First-principles data

At the r2SCAN+U level, CuRhTiO4 (space group P4_122) shows a total magnetic moment per atom of 0.00 μB/atom.
According to r2SCAN, ordered Sc0.8Al0.2N (space group Cmc2_1) has a calculated minimum vertical gap between the valence and conduction bands of 0.41 eV.
At the HSE06 level, Lu2BeO4 (space group I4/mmm) shows a calculated band gap E_g of 3.56 eV.
At the r2SCAN+rVV10 level, HgBeSe2 (space group Pna21) shows an atomic volume of 22.1 Å³ per atom.
At the r2SCAN level, a (001)-oriented surface of HfWSi (space group Pnma) shows a vacuum work function of 4.35 eV.
At the r2SCAN level, SrMoC (space group P-3m1) shows an atomic volume of 19.2 Å³ per atom.
According to r2SCAN, CrS (chromium monosulfide) (space group C2/c) has a modulus of rigidity (G) of 37 GPa and an elastic modulus of 95 GPa.
At the r2SCAN+U level, V2MoO5 (space group C2/c) shows an altermagnetic (AM) stabilisation energy ΔE = min(E_non-AM) − min(E_AM) of -19.2 meV per magnetic atom.
According to r2SCAN, Sc2VN3 (space group P6_3/mmc) has a total magnetic moment per atom of 0.00 μB/atom.
At the r2SCAN level, a (01-12)-oriented surface of NbRh2Pd (space group R-3m) shows a surface energy σ of 2.42 J/m².
At the r2SCAN level, PaMoO4 (space group I41md) shows an atomic volume of 13.7 Å³ per atom.
At the r2SCAN level, MgGa2GeN4 (space group Pc) shows an E_f of -0.68 eV atom⁻¹.
At the HSE06 level, Ca2AsI (space group R-3m) shows a calculated minimum vertical gap between the valence and conduction bands of 2.64 eV, a density of 3.74 g/cm³ and an energy relative to the most stable decomposition products of -38 meV/atom.
According to r2SCAN+U, NiV2Cl6 (space group C2/m) has a bulk modulus B of 17 GPa.
At the r2SCAN level, KCo2Te2 (space group Cmmm) shows an E_f of -0.37 eV atom⁻¹.
At the r2SCAN+rVV10 level, a (100)-oriented surface of CoBr2 (cobalt dibromide) (space group Pna2_1) shows an ionization potential of 6.84 eV.
According to r2SCAN+rVV10, Al2Sn2O5 (space group Ccc2) has a total magnetic moment per atom of 0.00 μB/atom.
At the r2SCAN level, a (110)-oriented surface of ScAgSn (space group F-43m) shows a surface energy σ of 1.35 J/m².
At the r2SCAN+U level, NiIn3O6 (space group P2_1/c) shows a largest site-resolved magnetic moment of 0.99 Bohr magnetons, a volume magnetization μ_0M of 0.00 T and an E(lowest non-FM order) − E(FM) of -1 meV per magnetic atom.
At the r2SCAN+rVV10 level, MgSi2Se5 (space group P2_1) shows an E_f of -0.72 eV atom⁻¹.
According to r2SCAN+rVV10, ScAlP2 (space group P3m1) has an energy relative to the most stable decomposition products of 28 meV/atom.
According to r2SCAN+rVV10, Ni2MnTe6 (space group P-31m) has an E_f of -0.26 eV atom⁻¹.
At the r2SCAN+U+rVV10 level, MnBr2 (space group P-3m1) shows an E_f of -1.26 eV atom⁻¹. Experimentally, MnBr2 (P-3m1) has a formation enthalpy of -384.9 kJ/mol (hexagonal, 298 K).
At the r2SCAN level, a (311)-oriented surface of MgFeIr2 (space group Fm-3m) shows a surface energy σ of 2.45 J/m².
According to r2SCAN, a (113)-oriented surface of Fe3Pt4Cu (space group P4/mmm) has a surface energy σ of 2.02 J/m².
At the r2SCAN level, TiIn2C (space group I4/mmm) shows a density of 6.42 g/cm³, an energy relative to the most stable decomposition products of 150 meV/atom, an atomization energy per atom of 4.61 eV atom⁻¹ and a density of states at the Fermi level of 0.30 per eV per atom.
According to r2SCAN, Mn4IrPd3 (space group I4mm) has a bulk modulus B of 142 GPa.
According to r2SCAN, CuGeNbO5 (space group Pca21) (no spin) has a density of 5.94 g/cm³ and an atomization energy per atom of 5.54 eV atom⁻¹.
At the derived from ABINIT (r2SCAN) and from the RPA on formation and cohesion (on r2SCAN's orbitals) level, ordered ScSe0.5S0.5 (space group R3m) shows a random-phase approximation energy of formation relative to the DFT value of 0.06 eV atom⁻¹.
At the r2SCAN level, Mn3RhH (space group Ama2) shows an atomic volume of 11.7 Å³ per atom.
At the r2SCAN+rVV10 level, BiOS (space group P-1) shows a density of 7.30 g/cm³, an energy relative to the most stable decomposition products of 28 meV/atom and an atomization energy per atom of 3.80 eV atom⁻¹.
At the r2SCAN+U level, braunite (Mn7SiO12) shows a bulk modulus B of 183 GPa.